Computed values

r2SCAN+rVV10 run on hydroxylated rutile SnO2(110), with 4.7 terminal OH and 4.7 bridging OH per nm², etch step *Sn + *OH + HCl(g) + H2O(g) → *Sn-Cl + H2O(g) + H2O(g) (HCl turning OH into H2O, with H2O as the proton's relay), 1.29 nm² cell (remark: not checked against measurements; a barrierless path may exist; sensitive to the slab's thickness) finished: E(TS) − E(separated reactants) = -0.55 eV, activation energy of the reverse reaction starting from the adsorbed products = 0.89 eV, overall activation energy (maximum energy rise from any state to any later state, desorption included) = 1.07 eV